Simulation summary

| compound | symmetry | system | theory | result |
|---|---|---|---|---|
| tetragonal bismuth(III) oxychloride(001) slab | - | - | r²SCAN | γ$_{surf}$ 0.08 J m⁻² |
| Zr$_{14}$O$_3$N$_{13}$ | Pm, No. 6 | - | GGA-PBEsol | shear modulus 132 GPa; elastic modulus (E) 330 GPa |
| MnRh$_2$O$_4$ | Fd$\bar{3}$m, No. 227 | - | r2SCAN+U | total magnetic moment per atom 0.00 μB per atom |
| Ba$_7$Ca$_8$Ni(O$_2$)$_{16}$ | P1, No. 1 | - | PBE0 | ΔH$_f$ -1.83 eV/atom |
| In7SiCAs7S32 | P1 | - | r2SCAN+rVV10 | volume 24.5 Å3/atom |
| TiSi$_2$O$_6$ | P4$_3$2$_1$2, No. 96 | - | HSE | calculated smallest direct band-gap energy E$_g$,dir 6.24 eV |
| ordered Mg$_{0.5}$Zn$_{8.5}$P$_2$Se$_2$S$_4$ | P$\bar{4}$2m, No. 111 | - | r2SCAN+rVV10 | volume 19.7 Å3/atom |
| Ni$_3$Al$_2$Ge(111) slab | P4/mmm, No. 123 | NM calculation | r²SCAN | γ$_{surf}$ 1.32 J m⁻² |
| NdZnPO | P4/nmm, No. 129 | - | r²SCAN | shear modulus 43 GPa; elastic modulus (E) 111 GPa |
| LaBiW$_2$O$_9$ | C2/c, No. 15 | - | r²SCAN | theoretical density 6.41 g/cm³; ΔE vs. competing phases 36 meV atom⁻¹; cohesive energy of the solid 6.15 eV/atom |
| BeZnGaAlSbAsTe2 | R3m | - | r2SCAN+rVV10 | calculated band gap 1.13 eV |
| Hf$_4$C$_3$Bi$_2$ | R$\bar{3}$m, No. 166 | - | r²SCAN | theoretical density 11.75 g/cm³; ΔE vs. competing phases -24 meV atom⁻¹; cohesive energy of the solid 6.72 eV/atom; electronic density of states at the Fermi level N(E$_F$) 0.18 per eV per atom |
| RbKCuVSe$_4$ | P2/c, No. 13 | - | r2SCAN+rVV10 | elongation of the equilibrium crystal shape 1.81; flatness of the minimum-surface-energy crystal shape 1.67; dominant facet family's share of the equilibrium crystal shape (ECS) area 58 %; weighted surface energy of the Wulff shape 0.35 J m⁻²; 5 nm particle formation energy -0.926 eV/atom; sphericity Ψ of the equilibrium particle shape 0.81 |
| Ba$_2$La$_3$As$_3$S$_2$ | I4/mmm, No. 139 | - | r2SCAN+rVV10, for its lowest face | γ$_s$ 0.40 J m⁻²; surface ionization energy 2.46 eV |
| KNiCu$_5$AlAs$_2$ | R3m, No. 160 | - | r²SCAN | volume 15.9 Å3/atom |
| Li2MgPd2 | I4/mmm | (001) surface | r²SCAN | work function φ 2.82 eV |